{"compound": "α-cristobalite SiO2(101) slab bearing 4.9 single silanols (≡Si-OH) per square nanometer of surface", "system": "band of the Si-O stretch of OH bonded to Si (mixed with the torsion of OH bonded to Si; 2 modes per cell) at the reacting site after the step O-H* + Hf(NEtMe)4 → O-Hf(NEtMe)3* + HNEtMe, simulation cell of 1.6 nm²", "method": "r2SCAN+rVV10", "remark": "such values missed their lab check in r2SCAN+rVV10; the product may have lower forms", "harmonic wavenumber (intensity-weighted mean) [cm-1]": 977, "harmonic wavenumber with D in place of H [cm-1]": 893}